DFT results

crystal & space group & system & method & remark & result \\
\hline
rhombohedral GaInZnO₄ & R3m & Sn substituting for Ga, Δμi = 0 for all elements, relative to the elemental phases & rev-vdW-DF2 with HSE06 band edges & not checked against measurements & formation energy with the Fermi level at midgap 0.56 eV; favored charge state for the Fermi level at the gap center 1 e \\
monoclinic Al₃YN₄ & Cm & Cu substituting for Y, ordered alloy, elemental reference states for all atomic chemical potentials & HSE06 & a hybrid suits this metal reservoir poorly; not checked against measurements & formation energy with the Fermi level at midgap 4.20 eV; favored charge state for the Fermi level at the gap center -1 e; energy of formation for net charge +2 with the electron chemical potential at the VBM 2.80 eV; energy of formation for net charge 0 with the electron chemical potential at the VBM 4.68 eV; energy of formation for net charge -1 with the electron chemical potential at the VBM 6.07 eV; energy of formation for net charge -2 with the electron chemical potential at the VBM 8.99 eV \\
anatase TiO2 & I41/amd & Zr on Ti's site, with the pure elements as reservoirs & HSE06 & a hybrid suits this metal reservoir poorly; not checked against measurements & formation energy with the Fermi level at midgap -0.78 eV; favored charge state for the Fermi level at the gap center 0.00 e; energy of formation for net charge 0 with the electron chemical potential at the VBM -0.78 eV \\
w-InN & - & Si interstitial, Δμi = 0 for all elements, relative to the elemental phases & HSE06 & an unsure finite-size correction; a lower state may be missing; not checked against measurements & formation energy with the Fermi level at midgap -0.99 eV; favored charge state for the Fermi level at the gap center 4 e; energy of formation for net charge +4 with the electron chemical potential at the VBM -2.35 eV \\
monoclinic Al₇GaN₈ & Cm & Fe substituting for Ga, ordered alloy, elemental reference states for all atomic chemical potentials & r2SCAN with HSE06 band edges & not checked against measurements & formation energy with the Fermi level at midgap 1.60 eV; favored charge state for the Fermi level at the gap center 0.00 e \\
rutile MgF₂ & - & H interstitial, Δμi = 0 for all elements, relative to the elemental phases & HSE06 & not checked against measurements & formation energy with the Fermi level at midgap 1.03 eV; favored charge state for the Fermi level at the gap center 1 e; energy of formation for net charge +1 with the electron chemical potential at the VBM -3.70 eV; energy of formation for net charge -1 with the electron chemical potential at the VBM 9.86 eV \\
α-GeTe & R3m & interstitial Au, with the pure elements as reservoirs & r2SCAN+rVV10 with HSE06 band edges & a lower state may be missing; not checked against measurements & formation energy with the Fermi level at midgap 1.35 eV; favored charge state for the Fermi level at the gap center 1 e \\
zinc-blende GaAs & F-43m & interstitial Ar, with the pure elements as reservoirs & rev-vdW-DF2 with HSE06 band edges & a lower state may be missing; not checked against measurements & formation energy with the Fermi level at midgap 4.43 eV; favored charge state for the Fermi level at the gap center 0.00 e \\
monoclinic As2Se3 & P21/c & Na on As's site, on the 4e site with 3 Se neighbours at a mean 2.42 Å, with the pure elements as reservoirs & HSE06 & not checked against measurements & formation energy with the Fermi level at midgap -0.82 eV; favored charge state for the Fermi level at the gap center 0.00 e; energy of formation for net charge +2 with the electron chemical potential at the VBM -1.88 eV; energy of formation for net charge 0 with the electron chemical potential at the VBM -0.82 eV; energy of formation for net charge -2 with the electron chemical potential at the VBM 1.92 eV \\
C & Fd-3m & interstitial Cl, with the pure elements as reservoirs & r2SCAN with HSE06 band edges & a lower state may be missing; not checked against measurements & formation energy with the Fermi level at midgap 21.84 eV; favored charge state for the Fermi level at the gap center 0.00 e \\
cubic perovskite TiSrO₃ & - & Ta substituting for Sr, Δμi = 0 for all elements, relative to the elemental phases & HSE06 & a hybrid suits this metal reservoir poorly; not checked against measurements & formation energy with the Fermi level at midgap -0.78 eV; favored charge state for the Fermi level at the gap center 3 e; energy of formation for net charge +3 with the electron chemical potential at the VBM -5.78 eV \\
α-SnO & - & Zn substituting for Sn, Δμi = 0 for all elements, relative to the elemental phases & r2SCAN+rVV10 with HSE06 band edges & an unsure finite-size correction; not checked against measurements & formation energy with the Fermi level at midgap 0.41 eV; favored charge state for the Fermi level at the gap center 0.00 e \\
4H-SiC & - & Cu interstitial, Δμi = 0 for all elements, relative to the elemental phases & r2SCAN with HSE06 band edges & a lower state may be missing; not checked against measurements & formation energy with the Fermi level at midgap 4.78 eV; favored charge state for the Fermi level at the gap center 1 e \\
orthorhombic ZrHfO₄ & Cmmm & Si substituting for Zr, Δμi = 0 for all elements, relative to the elemental phases & HSE06 & a hybrid suits this metal reservoir poorly; not checked against measurements & formation energy with the Fermi level at midgap 4.32 eV; favored charge state for the Fermi level at the gap center 0.00 e; energy of formation for net charge +4 with the electron chemical potential at the VBM 1.36 eV; energy of formation for net charge 0 with the electron chemical potential at the VBM 4.32 eV \\
Al₂MgO₄ spinel & Fd3̄m & Cl substituting for O, Δμi = 0 for all elements, relative to the elemental phases & HSE06 & not checked against measurements & formation energy with the Fermi level at midgap 4.02 eV; favored charge state for the Fermi level at the gap center 1 e; energy of formation for net charge +1 with the electron chemical potential at the VBM 0.43 eV \\
1T-HfS2 & P-3m1 & interstitial Al, with the pure elements as reservoirs & rev-vdW-DF2 with HSE06 band edges & a lower state may be missing; not checked against measurements & formation energy with the Fermi level at midgap -1.31 eV; favored charge state for the Fermi level at the gap center 3 e \\
h-BN & P63/mmc & Mn on B's site, with the pure elements as reservoirs & r2SCAN+rVV10 with HSE06 band edges & not converged with the cell's size; not checked against measurements & formation energy with the Fermi level at midgap 5.18 eV; favored charge state for the Fermi level at the gap center 0.00 e \\
B-Ta₂O₅ & - & Ir substituting for Ta, Δμi = 0 for all elements, relative to the elemental phases & rev-vdW-DF2 with HSE06 band edges & not checked against measurements & formation energy with the Fermi level at midgap 8.68 eV; favored charge state for the Fermi level at the gap center -1 e \\
monoclinic Al₇InN₈ & Cm & Cd substituting for In, ordered alloy, elemental reference states for all atomic chemical potentials & HSE06 & a lower state may be missing; not checked against measurements & formation energy with the Fermi level at midgap 1.69 eV; favored charge state for the Fermi level at the gap center -1 e; energy of formation for net charge +1 with the electron chemical potential at the VBM 2.50 eV; energy of formation for net charge 0 with the electron chemical potential at the VBM 2.98 eV; energy of formation for net charge -1 with the electron chemical potential at the VBM 3.97 eV \\
tetragonal ZrO₂ & - & S substituting for O, Δμi = 0 for all elements, relative to the elemental phases & HSE06 & not checked against measurements & formation energy with the Fermi level at midgap 5.17 eV; favored charge state for the Fermi level at the gap center 0.00 e; energy of formation for net charge +2 with the electron chemical potential at the VBM -0.10 eV; energy of formation for net charge 0 with the electron chemical potential at the VBM 5.17 eV \\
2H-WSe2 & P63/mmc & La on W's site, with the pure elements as reservoirs & HSE06 & a hybrid suits this metal reservoir poorly; not checked against measurements & formation energy with the Fermi level at midgap 0.88 eV; favored charge state for the Fermi level at the gap center -1 e; energy of formation for net charge -1 with the electron chemical potential at the VBM 1.64 eV; energy of formation for net charge -3 with the electron chemical potential at the VBM 3.88 eV \\
cubic Y2O3 & Ia-3 & interstitial Li, with the pure elements as reservoirs & r2SCAN with HSE06 band edges & a lower state may be missing; not checked against measurements & formation energy with the Fermi level at midgap -0.92 eV; favored charge state for the Fermi level at the gap center 1 e \\
CaF2 & Fm-3m & interstitial N, with the pure elements as reservoirs & rev-vdW-DF2 with HSE06 band edges & a lower state may be missing; not checked against measurements & formation energy with the Fermi level at midgap 6.82 eV; favored charge state for the Fermi level at the gap center 0.00 e \\
hexagonal La2O3 & P-3m1 & Cl on O's site, on the 1a site with 6 La + 6 O neighbours at a mean 2.94 Å, with the pure elements as reservoirs & rev-vdW-DF2 with HSE06 band edges & a lower state may be missing; not checked against measurements & formation energy with the Fermi level at midgap 1.41 eV; favored charge state for the Fermi level at the gap center 1 e \\
α-quartz SiO2 & P3221 & interstitial Pt, with the pure elements as reservoirs & rev-vdW-DF2 with HSE06 band edges & a lower state may be missing; not checked against measurements & formation energy with the Fermi level at midgap 4.67 eV; favored charge state for the Fermi level at the gap center 0.00 e \\
B3 AlSb & - & B substituting for Sb, Δμi = 0 for all elements, relative to the elemental phases & rev-vdW-DF2 with HSE06 band edges & not checked against measurements & formation energy with the Fermi level at midgap 1.53 eV; favored charge state for the Fermi level at the gap center -2 e \\
cubic BAs & F-43m & interstitial N, with the pure elements as reservoirs & HSE06 & a lower state may be missing; not checked against measurements & formation energy with the Fermi level at midgap 3.76 eV; favored charge state for the Fermi level at the gap center 0.00 e; energy of formation for net charge +1 with the electron chemical potential at the VBM 3.10 eV; energy of formation for net charge 0 with the electron chemical potential at the VBM 3.76 eV; energy of formation for net charge -1 with the electron chemical potential at the VBM 4.73 eV \\
alpha-Si₃N₄ & - & Ar interstitial, Δμi = 0 for all elements, relative to the elemental phases & HSE06 & a lower state may be missing; not checked against measurements & formation energy with the Fermi level at midgap 3.19 eV; favored charge state for the Fermi level at the gap center 0.00 e; energy of formation for net charge 0 with the electron chemical potential at the VBM 3.19 eV; energy of formation for net charge -2 with the electron chemical potential at the VBM 14.29 eV \\
CuAu-I AlGaAs₂ & - & Na substituting for Ga, ordered alloy, elemental reference states for all atomic chemical potentials & r2SCAN with HSE06 band edges & not checked against measurements & formation energy with the Fermi level at midgap 1.89 eV; favored charge state for the Fermi level at the gap center -2 e \\
2H-MoSe₂ & - & C substituting for Se, Δμi = 0 for all elements, relative to the elemental phases & HSE06 & not checked against measurements & formation energy with the Fermi level at midgap 3.44 eV; favored charge state for the Fermi level at the gap center 0.00 e; energy of formation for net charge 0 with the electron chemical potential at the VBM 3.44 eV; energy of formation for net charge -1 with the electron chemical potential at the VBM 4.26 eV \\
ζ-Nb₂O₅ & - & Sn substituting for Nb, Δμi = 0 for all elements, relative to the elemental phases & HSE06 & a hybrid suits this metal reservoir poorly; not checked against measurements & formation energy with the Fermi level at midgap 5.14 eV; favored charge state for the Fermi level at the gap center -1 e; energy of formation for net charge +1 with the electron chemical potential at the VBM 5.58 eV; energy of formation for net charge 0 with the electron chemical potential at the VBM 6.21 eV; energy of formation for net charge -1 with the electron chemical potential at the VBM 7.23 eV \\
YAG (Y3Al5O12) & Ia-3d & Hf on Al's site, on the 16a site with 6 O neighbours at a mean 1.92 Å, with the pure elements as reservoirs & r2SCAN with HSE06 band edges & not checked against measurements & formation energy with the Fermi level at midgap -1.46 eV; favored charge state for the Fermi level at the gap center 1 e \\